{"compound": "amorphous indium gallium zinc oxide with an atomic ratio of In:Ga:Zn = 3:2:1", "system": "Ga atom (bonded to 5 O; 3.42 Å from the defect) at interstitial H (charge -1; as H on metal; nearest metals In at 1.8 Å, Ga at 2.5 Å, Zn at 2.7 Å, In at 3.0 Å and Ga at 3.1 Å)", "method": "LAK on r2SCAN geometries", "remark": "such values missed their lab check; a learned potential made the glass; usually not the lowest form at this charge; the sign means little, as η is near 1", "quadrupole coupling C_Q of ⁷¹Ga [MHz]": -29.7}
{"compound": "amorphous In-Ga oxide (In:Ga = 1:1)", "system": "Ga atom (bonded to 4 O at 1.82 to 1.91 Å) (the highest in coupling of 3 such), defect-free, quenched sample 6", "method": "LAK on r2SCAN geometries", "remark": "such values missed their lab check; a learned potential made the glass", "quadrupole coupling C_Q of ⁷¹Ga [MHz]": 16.7}
{"compound": "Ga2O3 in the amorphous state", "system": "Ga atom (bonded to 5 O; 3.87 Å from the defect) at interstitial H (charge -1; as a hydroxyl; nearest metals Ga at 2.4 Å, Ga at 2.5 Å, Ga at 2.7 Å, Ga at 2.9 Å and Ga at 3.2 Å)", "method": "DFT-r2SCAN", "remark": "such values missed their lab check; a learned potential made the glass; metals trap two of the electrons; includes a lasting rearrangement of the glass", "quadrupole coupling C_Q of ⁷¹Ga [MHz]": 16.0, "field-gradient asymmetry η": 0.36}
{"compound": "amorphous indium gallium oxide with an atomic In:Ga ratio of 1:2", "system": "Ga atom (bonded to 5 O at 1.89 to 2.04 Å), pristine, quenched model 3", "method": "r2SCAN with semicore states", "remark": "such values missed their lab check; a learned potential made the glass", "quadrupole coupling C_Q of ⁷¹Ga [MHz]": 14.1}